Simulation summary

A silicon-site vacancy (VSi) in IrSi (space group Pnma) was studied in DFT (r2SCAN) (remark: this method missed its lab check on diffusion in compounds; the perfect crystal would probably distort at 0 K; a lower path may exist; the crystal distorts easily, so it may depend on the cell; may not be converged with the cell's size), where its diffusion activation energy Q along the a axis, defect formation plus migration, stoichiometric composition at 300 °C equals 3.44 eV and its Q∥c (formation plus migration), stoichiometric crystal at 300 °C equals 3.44 eV.